First-principles data

| formula | symmetry | functional | result |
|---|---|---|---|
| TlSrBr3 | P21/m | r2SCAN+rVV10 | Bader volume averaged over Tl sites 32.1 Å3; Bader volume averaged over Sr sites 19.7 Å3; Bader volume averaged over Br sites 40.7 Å3 |
| Y3Sc3IrTe2 | P-62m | r2SCAN | Bader volume averaged over Y sites 19.1 Å3; Bader volume averaged over Sc sites 14.7 Å3; Bader volume averaged over Ir sites 42.0 Å3; Bader volume averaged over Te sites 39.0 Å3 |
| Ba2Mg6ZnIn | R-3m | r2SCAN | Bader volume averaged over Ba sites 35.4 Å3; Bader volume averaged over Mg sites 15.3 Å3; Bader volume averaged over Zn sites 63.0 Å3; Bader volume averaged over In sites 74.3 Å3 |
| ErTeI | Pmmn | r2SCAN+rVV10 | Bader volume averaged over Er sites 16.6 Å3; Bader volume averaged over Te sites 44.7 Å3; Bader volume averaged over I sites 49.3 Å3 |
| Mg7Bi3N2 | Cmmm | r2SCAN+rVV10 | Bader volume averaged over Mg sites 6.4 Å3; Bader volume averaged over Bi sites 48.8 Å3; Bader volume averaged over N sites 20.8 Å3 |
| Y6C3TeS2 | C2/m | r2SCAN | Bader volume averaged over Y sites 14.6 Å3; Bader volume averaged over C sites 21.7 Å3; Bader volume averaged over Te sites 34.4 Å3; Bader volume averaged over S sites 27.9 Å3 |
| EuTl3 | P63/mmc | r2SCAN | Bader volume averaged over Eu sites 22.0 Å3; Bader volume averaged over Tl sites 30.9 Å3 |
| SrZrPt2Ga2 | P-3m1 | r2SCAN | Bader volume averaged over Sr sites 19.7 Å3; Bader volume averaged over Zr sites 13.4 Å3; Bader volume averaged over Pt sites 28.2 Å3; Bader volume averaged over Ga sites 17.8 Å3 |
| K2Nb3O5Cl7 | C2/c | r2SCAN | Bader volume averaged over K sites 23.3 Å3; Bader volume averaged over Nb sites 10.0 Å3; Bader volume averaged over O sites 15.4 Å3; Bader volume averaged over Cl sites 32.5 Å3 |
| ScHfAg2Sn2 | P3m1 | r2SCAN | Bader volume averaged over Sc sites 12.6 Å3; Bader volume averaged over Hf sites 17.8 Å3; Bader volume averaged over Ag sites 21.6 Å3; Bader volume averaged over Sn sites 25.9 Å3 |
| Rb2MnBr5 | I4mm | r2SCAN+U+rVV10 | Bader volume averaged over Rb sites 29.0 Å3; Bader volume averaged over Mn sites 12.2 Å3; Bader volume averaged over Br sites 38.2 Å3 |
| La2PtSn3 | Pmm2 | r2SCAN | Bader volume averaged over La sites 24.3 Å3; Bader volume averaged over Pt sites 29.3 Å3; Bader volume averaged over Sn sites 29.9 Å3 |